Simulation summary

SrMg4 (space group I4/m), (110) surface, 15.2 Å film; rev-vdW-DF2; electron work function: 3.9 eV
Ir8Cu(100) slab (space group I4/mmm, #139), 8.1 Å thick layer; r2SCAN+SOC; electron work function: 4.9 eV
BaPt4Si4 (space group I4/m), (100) surface, 8.4 Å film; PBEsol; electron work function: 4.3 eV
CaPtP(001) slab (space group P213, #198), 9.3 Å thick layer; r2SCAN; electron work function: 3.9 eV
Nb2Ru6B(111) slab (space group Fm-3m, #225), 9.1 Å thick layer; HSE12; electron work function: 4.7 eV
PtCu (space group I41/amd), (001) surface, 3.8 Å film; r2SCAN; electron work function: 5.3 eV
Ru2AlSi(110) slab (space group P4/mmm, #123), 4.1 Å thick layer; HSE06; electron work function: 4.7 eV
Sb2S3, neutral missing Sb atom (site 2 of 2) in a sheet, 30 atoms per supercell; r2SCAN; electron work function: 5.7 eV